Ca$_{2}$SiTe$_{4}$ in I-42m, No. 121 was studied in LAK, where its computed energy band gap equals 1.78 eV.
Within DFT-HSE06, Rb2ZnGeSe4 in I-42m (-1% biaxial strain in the (100) plane) is found to have a computed minimum direct energy gap of 3.071 eV.
Mg$_{3}$Zn$_{2}$O$_{5}$ in C2/m, No. 12 ((010)-plane biaxial strain: +0.75%) was studied in MACE-MPA-0 (machine-learned potential), where its E$_{strain}$ equals 1.123 meV/atom and its ⟨σ$_{∥}$⟩ (tension positive) equals 2.410 GPa.
Pd$_{4}$GeSi in P4/mmm, No. 123 was studied in DFT-HSE06, where its computed energy band gap equals 0.00 eV.
Within DFT-r2SCAN, Zn2AsBr in I-42d (remark: without LO-TO splitting) is found to have an ω$_{max}$(Γ) of 299 cm^-1.
Within DFT-r2SCAN, TiNb$_{2}$WN$_{4}$ in P3m1, No. 156 is found to have a density of 9.460 g/cc, a mean nearest-neighbor separation of 2.171 Å, a length of lattice vector a of 2.909 Å, a unit-cell parameter c of 11.34 Å and a mean distance between the niobium site and the 6 closest atoms of 2.220 Å.
CoAsTe in Pmn21 was studied in DFT-PBEsol, where its volume equals 17.9 A^3/atom.
TiO$_{2}$ in Pna2$_{1}$, No. 33 (+1% strain applied along the [010] axis) was studied in DFT-PBEsol, where its maximum distance from O to its first-shell neighbors equals 1.805 Å and its average Poisson strain equals -0.439 %.
B7N4As3 in I-4m2 was studied in PET-OMat-S (machine-learned potential), where its formation enthalpy equals -0.10 eV atom⁻¹.
SrAlO$_{3}$ in Pm-3m, No. 221 (strained +4.5% in shear between [110] and [001]) was studied in DFT-HSE06, where its lowest Γ-point phonon frequency excluding acoustic modes (imaginary reported as negative) equals 184.1 cm^-1.
Within PBEsol+SOC, LaScS$_{2}$ in R-3m, No. 166 is found to have a D(E) averaged from about 0.2 eV below to about 0.2 eV above E$_{F}$ of 0.519 states/eV per atom and an average v$_{F}$ of 5.699 10⁵ m/s.
Within TASK, AgAlSiTe2Se2 in C2 is found to have a computed energy band gap of 2.61 eV.